First-principles data

At the r2SCAN meta-GGA level, orthorhombic CuBa$_{2}$O$_{3}$ (Immm) ((001) biaxial strain, ε$_{∥}$ = +1.5%, ε$_{⊥}$ = 0) shows an electronic DOS in a window of about ±0.2 eV centered on the Fermi energy of 0.116 states/eV per atom, a strain energy of 4.606 meV/atom and an avg. in-plane stress (+ = tension) of 2.772 GPa.
At the r²SCAN+D3(BJ) level, rhombohedral In$_{3}$Te$_{4}$ (R$\bar{3}$m) (uniaxial [1$\bar{1}$00] strain of -0.75%) shows an electronic DOS in a window of about ±0.2 eV centered on the Fermi energy of 0.201 states/eV per atom, a strain energy of 0.284 meV/atom and a uniaxial stress (tension positive) of -0.452 GPa.
At the r2SCAN meta-GGA level, trigonal Ag$_{2}$LaSrSb$_{2}$ (P$\bar{3}$m1) (same cell size and shape as SrLaPd$_{2}$Sb$_{2}$) shows an electronic DOS in a window of about ±0.2 eV centered on the Fermi energy of 0.341 states/eV per atom.
According to optB86b-vdW, monoclinic AuV$_{2}$ (C2/m) (uniaxial [001] strain of -0.8%) has an electronic DOS in a window of about ±0.2 eV centered on the Fermi energy of 1.015 states/eV per atom.